We ran r2SCAN meta-GGA on the H–O complex (H$_{i}$–O$_{i}$) in InGaZnO$_{4}$ (IGZO) (P2/m) (Ga and Zn ordered in rows, charge +1, C1 symmetry, local vibrational mode: the highest of 4, mainly a stretch of O-H) (remark: rough, as the stretch pulls hard on its neighbours) and found that its H→D isotope shift of the defect's harmonic vibrational frequency is -897.2 cm⁻¹, its harmonic frequency ratio r = ω(H)/ω(D) for deuterium substitution of the defect's hydrogen is 1.375 and its change in harmonic vibrational frequency on ¹⁸O labelling of one ¹⁶O lying 0.99 Å from the H of the defect is -10.2 cm⁻¹.

When Ba-doped antipolar orthorhombic Pbca ZrO$_{2}$ with 3.12% Ba on the cation sites and 1.56% charge-compensating O vacancies on the O sites (in-plane lattice fixed to the polar phase's (111) plane at +1% biaxial strain, most stable orientation of this phase, one Zr$_{31}$BaO$_{63}$ special quasirandom structure) is calculated with r2SCAN+rVV10, the average volume per cation is 34.58 Å3 and the mean biaxial stress (tension positive) is 4.4 GPa.

We ran ωB97M-V//r2SCAN+rVV10 with a CCSD(T) cluster correction on the etch step (*Si)GeCl3 + HF(g) → *SiH + GeCl3F(g) (HF breaking the last Ge-Si back bond) on Si(111):H with one H per top Si (1.15 nm² surface cell) (remark: r2SCAN+rVV10 missed its lab check on barriers) and found that its ΔE‡ relative to the adsorbed state is 2.74 eV, its transition state energy with respect to the separated reactants is 2.52 eV and its reverse activation energy from the adsorbed products is 2.43 eV.

We ran PBE0-D3(BJ) on the gas-phase reaction MoO2F2 + SiH4 → MoO2HF + SiH3F and found that its imaginary frequency of the transition state (absolute value) is 240 cm⁻¹, its Si-H distance of the breaking bond at the TS is 1.706 angstrom, its Mo-F distance of the breaking bond at the TS is 2.088 angstrom, its TS Mo-H bond distance (bond being made) is 1.833 angstrom and its TS F-Si bond distance (bond being made) is 1.852 angstrom.

We ran rev-vdW-DF2//r2SCAN+rVV10 on the reaction HfCpCl3 → Hf(C5H5)Cl2* + Cl* (HfCpCl3 = trichloro(cyclopentadienyl)hafnium) at a full inhibitor layer of acetylacetone (enol) (bound by Hacac → C5H7O2* + ½ H2; 2.5 per nm²) on bare Ru(0001) slab (1.57 nm² supercell) (remark: not checked against measurements; the inhibitors move aside, over an unknown barrier; the top may be a constrained point on the way into the layer) and found that its E$_{TS}$ relative to the separated reactants is 0.57 eV and its change in transition-state energy on inhibition, inhibited minus uninhibited, most favourable site on each surface is 2.96 eV.

We ran HSE06 on r2SCAN geometries on an O atom (bonded to 4 In; 3.11 Å from the defect) at an O vacancy holding two H (charge +2; as one H on metal and a hydroxyl; the missing O was bonded to 3 In; nearest metals In at 1.8 Å, In at 2.3 Å, In at 2.3 Å, In at 3.2 Å and In at 3.6 Å) in amorphous InGaZnO_x (In/Ga/Zn molar ratio 10/1/1) (remark: such values missed their lab check; a learned potential made the glass) and found that its ¹⁷O quadrupolar coupling constant C_Q is -1.26 MHz.

When self-trapped holes (a peroxide at charge +2) in amorphous In-Ga oxide (In:Ga = 1:1) (on atoms within a few Å of an O site at the top of the valence band, originally bonded to Ga at 1.88 Å, In at 2.06 Å, In at 2.08 Å, Fermi level at the conduction band minimum, against the perfect film) is calculated with HISS (remark: a learned potential made the glass; not checked against measurements, and a related check on crystals missed; a single hole may be bound too weakly; one site in one model), the E^f (q = +1) is 2.33 eV.

We ran r2SCAN on r2SCAN+rVV10 geometries on one Xe atom in organosilicate glass (SiCOH) with one methyl group to each Si (modelled as Si22C22O33H66) (at one cell's lowest site, centred 2.01 Å from the nearest atom of the undisturbed glass, closest contact Xe to H 2.94 Å) (remark: not checked against measurements; the glass is a bond-switching model) and found that its solution energy (relative to the free gas, negative if bound) is 0.20 eV.

We ran ωB97M-V//PBE0-D3(BJ) on the gas-phase reaction Be(OMe)2 → BeH(OMe) + HCHO (remark: not checked against measurements) and found that its single-step barrier height in enthalpy at 298 K is 218.3 kJ/mol, its Δ‡G (one step, 298 K, 1 bar) is 227 kJ/mol, its Δ‡G (one step, 500 K, 1 bar) is 230 kJ/mol and its Δ‡G (one step, 700 K, 1 bar) is 232 kJ/mol.

When the gas-phase F-loss channel [MoF(NH$_{2}$)]⁺ → [Mo(NH$_{2}$)]⁺ + F is calculated with ωB97M-V//ωB97X-D3(BJ) (remark: not checked against measurements), the E$_{diss}$ at 0 K is 4.64 eV.

We ran DFT (PBEsol) on interstitial Na in bixbyite In2O3 (Ia-3) (in the lowest form on its migration path) (remark: a rival form or path lies close; not checked against measurements) and found that its lowest principal value of the defect elastic dipole, q = +1, Fermi energy at the valence-band maximum (expansion positive) is 8.4 eV, its middle eigenvalue of the elastic dipole tensor, charge state +1, E$_{F}$ at the valence band maximum (positive for lattice expansion) is 8.4 eV and its highest principal component of the elastic dipole tensor, P$_{max}$ (charge state +1, Fermi level at the valence band maximum, positive for expansion of the host) is 8.7 eV.

We ran DD-PBE0 on r2SCAN+rVV10 geometries on a rutile TiO$_{2}$ supercell (8 formula units) with 1 Nd and 1 Ta substituting for Ti atoms (space group P1, fully optimized lattice, most stable atomic arrangement found) (remark: not checked against measurements; functionals give different forms of the rutile cell; 4f levels left out) and found that its calculated E$_{g}$ is 3.57 eV.

We ran TASK on a stack of nitrided SiO2 on 4H-SiC(11-20) (interface ID: 1) (remark: one small model of the interface; the same calculation in HSE06 missed its lab check) and found that its valence band offset (VBM of 4H-SiC less that of amorphous SiO2) is 2.37 eV and its conduction band offset (CBM of amorphous SiO2 less that of 4H-SiC) is 3.17 eV.

We ran HSE06 hybrid DFT on tetragonal (P42/nmc) ZrO$_{2}$ doped with Ge on 6.25% of the cation sites, plus uncompensated vacancies on 3.12% of the O sites (fully relaxed Zr$_{30}$Ge$_{2}$O$_{62}$ supercell, one special quasi-random structure) (remark: not checked against measurements; the tetragonal cell is distorted, and is tetragonal only on average) and found that its shortest pseudocubic lattice parameter is 5.081 angstrom, its length of the middle pseudocubic axis is 5.085 angstrom and its longest pseudocubic lattice constant is 5.206 angstrom.

When the gas-phase reaction TeH(NHMe) → Te + MeNH2 is calculated with transition-state theory on r2SCAN-D4//PBE0-D3(BJ) (remark: not checked against measurements; the products need a change of spin), the common logarithm of the unimolecular rate coefficient in the high-pressure limit (s⁻¹), 200 °C is -2.0, the common logarithm of the unimolecular rate coefficient in the high-pressure limit (s⁻¹), 300 °C is 0.7 and the common logarithm of the unimolecular rate coefficient in the high-pressure limit (s⁻¹), 400 °C is 2.5.

We ran r2SCAN+rVV10 with HSE06 band edges on a Ba-on-W substitution (Ba$_{W}$) in tungstenite (tungsten disulfide) (P6$_{3}$/mmc) (remark: a charge may not be stable; a further charge may be stable) and found that its maximum stable charge state is 1 e.